DFT results

According to r²SCAN, La<sub>4</sub>IrSn<sub>3</sub> (#25) has a n(La 5d) per atom summed over filled states of 2.1, a La 5d-band center vs. E<sub>F</sub> (occupied states) of -1.81 eV, a n(La 4f) per atom summed over filled states of 0.2, a La 4f-band center vs. E<sub>F</sub> (occupied states) of -1.52 eV, a n(Ir 5d) per atom summed over filled states of 8.1 and an Ir 5d-band center vs. E<sub>F</sub> (occupied states) of -2.40 eV.

At the r²SCAN+rVV10 level, Rb<sub>3</sub>UPu<sub>2</sub>Te<sub>6</sub> (#12) shows a n(Pu 5f) per atom summed over filled states of 5.4, a band center ε_5f − E<sub>VBM</sub> of occupied Pu states of -1.09 eV, a n(Te 5s) per atom summed over filled states of 1.7, a band center ε_5s − E<sub>VBM</sub> of occupied Te states of -10.77 eV, a n(Te 5p) per atom summed over filled states of 4.7 and a band center ε_5p − E<sub>VBM</sub> of occupied Te states of -2.42 eV.